DFT results

## S-doped Σ11 (113)[1-10] symmetric tilt grain boundary in bcc Mo, most stable interstitial segregation site, A = 0.99 nm² per solute atom
DFT (r2SCAN) results
remark: this method missed its lab check
segregation energy from substitutional solution in bulk molybdenum (negative when the solute is bound): -2.78 eV